{"formula": "3C-silicon carbide", "sg": "F4̄3m", "case": "Cl_C center, 3C polytype, charge +2, spin 1/2, about Td symmetry, nucleus: Cl with 4 Si at 2.30 to 2.31 Å, part of the defect, 2.3 Å from the atom with the most spin", "xc": "r2SCAN on HSE06 geometries", "remark": "the cell is far too small for this state", "quadrupolar coupling constant CQ of chlorine-35 [MHz]": 0.00, "∫(ρ↑ − ρ↓) dV over the atom's Voronoi cell [electrons]": 0.011}
{"formula": "carbon", "sg": "Fd3̄m", "case": "Cl_C center, charge 0, spin 3/2, about C2v symmetry, nucleus: Cl with 4 C at 1.72 to 2.05 Å, part of the defect, 2.05 Å from the atom with the most spin", "xc": "r2SCAN on HSE06 geometries", "remark": "the ground state is unsure", "quadrupolar coupling constant CQ of chlorine-35 [MHz]": -55.3, "∫(ρ↑ − ρ↓) dV over the atom's Voronoi cell [electrons]": 0.555}
{"formula": "corundum (aluminum oxide)", "case": "(Vac_Al–Cl_O) defect complex, charge +1, spin 1/2, about C1 symmetry, nucleus: Cl with 1 O at 1.67 Å and 2 Al at 2.55 to 2.57 Å, part of the defect, 2.26 Å from the atom with the most spin", "xc": "HSE06", "remark": "the ground state is unsure", "quadrupolar coupling constant CQ of chlorine-35 [MHz]": -105, "EFG asymmetry (Vxx − Vyy)/Vzz": 0.31, "∫(ρ↑ − ρ↓) dV over the atom's Voronoi cell [electrons]": 0.177, "local s-channel spin population (PAW-sphere projection) [electrons]": 0.012, "p-orbital spin population in the atom's PAW sphere [electrons]": 0.147, "d-projected spin magnetization within the atom's PAW sphere [electrons]": 0.004}
{"formula": "diamond cubic Si", "sg": "Fd-3m", "case": "Cl on Si's site, charge +2, spin 1/2, about C2v symmetry, nucleus: Cl with 2 Si at 2.39 to 2.47 Å, part of the defect, 2.97 Å from the atom with the most spin", "xc": "r2SCAN on HSE06 geometries", "quadrupolar coupling constant CQ of chlorine-35 [MHz]": -24.4, "∫(ρ↑ − ρ↓) dV over the atom's Voronoi cell [electrons]": 0.055}
{"formula": "monoclinic zirconium dioxide", "sg": "P2₁/c", "case": "Cl_O center, charge +2, spin 1/2, on the O site with 3 Zr at a mean 2.09 Å, about C1 symmetry, nucleus: Cl with 2 O at 2.40 to 2.60 Å and 4 Zr at 2.45 to 2.95 Å, part of the defect, 2.4 Å from the atom with the most spin", "xc": "HSE06", "remark": "this charge is never the stable one", "quadrupolar coupling constant CQ of chlorine-35 [MHz]": -19.1, "EFG asymmetry (Vxx − Vyy)/Vzz": 0.47, "∫(ρ↑ − ρ↓) dV over the atom's Voronoi cell [electrons]": 0.160, "local s-channel spin population (PAW-sphere projection) [electrons]": 0.007, "p-orbital spin population in the atom's PAW sphere [electrons]": 0.131, "d-projected spin magnetization within the atom's PAW sphere [electrons]": 0.003}